crystal, space group, case, method, result
KNa2LaCl6, "R3, #146", "Pb substitutional on Na (Pb_Na) (site 1 of 2), site fraction 1/6", HSE, theoretical largest gap near EF 3.352 eV; theoretical gap between the highest occupied and lowest unoccupied levels 1.771 eV; net μ_spin per cell 1 μB; largest local magnetic moment (spin contribution) 0.316 μB
SrCaCu4O4, "I-4m2, #119", -, HSE, mass density 5.215 g/cm^3; average nearest-neighbor distance ⟨dNN⟩ 1.949 Å; a-axis lattice constant 5.424 Å; c 9.651 Å; average distance from Sr to its 6 nearest neighbors 2.620 Å; average distance from Ca to its 6 nearest neighbors 2.572 Å
Mg2FeGa3, "P6_3/mmc, #194", "(10-10) face, 13.5 Å thick", r²SCAN, theoretical band gap Eg 0.00 eV
LaTi2Rh2, I4/mmm, -, HISS, DOS near EF (about ±0.4 eV) 0.743 states/eV per atom